Calculations on a C vacancy near the interface of SiO2 on 4H-SiC(1-100) (0.2 Å into the 4H-SiC from interface 1, at a site bonded to 1 O + 3 Si) with DFT-r2SCAN (remark: one site in one model; one charge is only metastable; the defect moves or rebonds away from this site; its rebonding leaves an atom further out short of a bond; not converged with the cell's size; the same calculation in HSE06 missed its lab check) yield a 0/-2 trap level above the valence band edge of 4H-SiC of 3.32 eV and a -1/-2 trap level above the valence band edge of 4H-SiC of 3.31 eV.
With DFT-HSE06, we obtain for a C vacancy near the interface of Al2O3 on 4H-SiC(0001) (1.4 Å into the 4H-SiC from interface 1, the Si face, (0001), of 4H-SiC against Al2O3, at a site bonded to 4 Si) (remark: one site in one model; a metastable level; the defect moves or rebonds away from this site; this method missed its lab check) a +2/+1 trap level above the valence band edge of 4H-SiC of 2.12 eV, an E_C − E(+2/+1) for 4H-SiC of 1.02 eV, a Fermi level above the amorphous Al2O3 VBM at which charge states +2 and +1 have equal formation energy of 3.71 eV, a trap depth below the conduction band of amorphous Al2O3, +2/+1 transition of 1.73 eV, a +1/0 trap level above the valence band edge of 4H-SiC of 1.80 eV and an E_C − E(+1/0) for 4H-SiC of 1.33 eV.